Formula  Symmetry  System  Method  Result
HfSnO4  Cmmm  -  DFT-PBEsol  total energy with respect to the P-4m2 structure -64.73 meV/atom
ordered In1.5Ga0.5O3  R-3, No. 148  R-3 ordering, 12% unlike pairs  HSE06@PBE  calculated Eg 2.61 eV